Computed values

HSE run on InAlAsSb(100) surface (Pmn2_1), 6.5 Å film finished: calculated E_g = 1.41 eV
HSE run on MnPt2Al(110) surface (P4/mmm), 4.0 Å film (remark: not the ground state; doubtful) finished: spin polarization near E_F = -10.99 %
EAM (force field) run on PtAg2(100) surface (P2/m), 13.8 Å film finished: surface energy = 1.09 J m⁻²
TASK run on 21R-carborundum, point defect W(Si) (site 3 of 7), 3.57% W finished: calculated maximum bandgap in the neighbourhood of the Fermi energy = 1.915 eV, calculated ε(lowest unoccupied) − ε(highest occupied) = 0.000 eV; vs experiment: undoped SiC (21R, R3m): band gap 2.86 eV (4.2 K, indirect, exciton gap (exciton binding energy not added))
HSE run on CsRbSr2Sb2 (P4mm) finished: D_calc = 3.725 g/cc, mean nearest-neighbor separation = 3.475 Å, mean nearest-neighbour distance of Rb = 3.751 Å, mean nearest-neighbour distance of Cs = 3.791 Å
HSE run on Sc2SbSe (P-6m2), point defect Sn(Sb), 1 in 12 finished: N(E) within ~0.4 eV of E_F = 0.360 states/eV per atom
HISS run on HfAgZn, (11-20) film, about 9 Å thick, with Au for the outermost Ag finished: calculated E_g = 0.00 eV
GGA-PBEsol run on CsCrTe2 (R-3m), neutral Te vacancy, 28-atom cell finished: calculated ε(lowest unoccupied) − ε(highest occupied) = 0.000 eV
HSEsol run on MgSnO3 (R3c), (11-20) surface, 7.9 Å film finished: calculated lowest direct bandgap = 2.714 eV
r2SCAN+D4 run on AgTlO2(11-20) surface (R-3m), 6.9 Å film finished: surface energy = 0.73 J m⁻²
GGA-PBEsol run on ScCoZn (P31m), point defect H(i)×, 27-atom cell finished: maximum atomic displacement in the host lattice = 0.067 Å
GGA-PBEsol run on calcium metagermanate (CaGeO3) (C2/c), point defect Ca(Ge)×, 40-atom cell (remark: doubtful) finished: maximum local spin moment = 0.568 Bohr magnetons
GGA-PBEsol run on Ni3CuAl4 (Pmmm), point defect Zn(Al) (next to 8 Ni), 1 in 16 finished: substitution energy E_sub = 0.74 eV
HSE06+D3(BJ) run on In2Ga2Se5Te (P1), point defect Vac(Se)× (site 1 of 5), 30-atom cell finished: calculated maximum bandgap in the neighbourhood of the Fermi energy = 1.433 eV, calculated ε(lowest unoccupied) − ε(highest occupied) = 1.433 eV
r²SCAN run on Fe3Ir3Co8 (Cmmm) finished: V/N = 12.0 A^3/atom
rVV10 run on Sn2InSbTe5 (Cmc2_1), 2D sheet, 1 layer finished: mean nearest-neighbor separation = 2.921 Å, distance between the outermost atomic planes = 12.21 Å, cell length a = 4.410 Å, unit-cell parameter b = 11.97 Å
r²SCAN run on SiO2 (Ibam) finished: median energy of optical excitations = 14.17 eV
TASK run on Ag2CdSiS4 (Pmn2_1), point defect Bi(S) (site 1 of 3), 1 in 16 finished: total spin magnetic moment of the cell = 0.995 Bohr magnetons, maximum local spin moment = 0.374 Bohr magnetons
LDA run on Ca2Pd3AuSi4 (P-4m2) finished: N(E) within ~0.4 eV of E_F = 0.476 states/eV per atom
GGA-PBEsol run on TaMoWAl (I4/mmm) finished: bulk modulus B_0 = 207 GPa
WC run on CdSn3Se4 (R-3m), point defect Cu(i)×, 32-atom cell finished: calculated ε(lowest unoccupied) − ε(highest occupied) = 0.000 eV
WC run on YRuZn2 (I4/mmm), point defect Vac(Zn)×, 32-atom cell, from the pure elements (remark: doubtful: it includes the strain energy of another functional's geometry) finished: ΔE_f = 1.15 eV
r2SCAN+rVV10 run on CrMnAl2(110) surface (P4mm), 4.1 Å film (remark: doubtful) finished: surface energy = 1.89 J m⁻²
r²SCAN run on FeSi-type PtAl, point defect Mn(Pt), 12.5% Mn finished: N(E) within ~0.4 eV of E_F = 0.215 states/eV per atom, spin polarization near E_F = -40.22 %, total spin magnetic moment of the cell = 3.865 Bohr magnetons, maximum local spin moment = 3.889 Bohr magnetons